Computed values

1. In₂GaAl₄P₇ (indium gallium aluminum phosphide) (Imm2, no. 44), (001) plane strained biaxially by +1%, remaining dimensions unchanged: PBE electron effective mass 0.40 m0
2. SiO₂ (I4/mmm, no. 139), at p = 3 GPa: PBE+D3 electron effective mass 1.12 m0; vs measured: SiO2 (amorphous): electron mass = 0.5 m_e (film, tunnelling effective mass, thermally grown thin oxide, Fowler-Nordheim tunnelling)
3. LiAsBr₄ (C2/m, no. 12): PBE+D3(BJ) electron effective mass 0.54 m0
4. AgCuCl₂ (silver copper chloride) (P3m1, no. 156): PBE electron effective mass 0.21 m0
5. MgHg₂S₂Se (P3m1, no. 156): GLLB-SC electron effective mass 0.08 m0
6. HfZr₂TiO₈ (hafnium zirconium titanium oxide) (Pm, no. 6), +2.4% [100] uniaxial strain: PBEsol electron effective mass 1.13 m0
7. Ba₂ZrSnO₆ (barium zirconium tin oxide) (P4/mmm, no. 123): PBE electron effective mass 0.39 m0
8. GeSb₂Te₄, two-dimensional crystal: rev-vdW-DF2 (remark: doubtful) electron effective mass 0.09 m0
9. BeZnS₂ (beryllium zinc sulfide) (R3m, no. 160), +2% isotropic strain within the (0001) plane: PBEsol electron effective mass 0.41 m0
10. MgSiO₃ (Ibam, no. 72): PBE+D4+U electron effective mass 0.49 m0
11. Ge₂ZrSnO₆ (R3m, no. 160), +2% isotropic strain within the (101̄0) plane: LDA electron effective mass 0.76 m0
12. Mo2S3Se, sheet, +1.5% uniaxial strain along a shortest lattice vector: GFN1-xTB (tight binding) electron effective mass 0.54 m0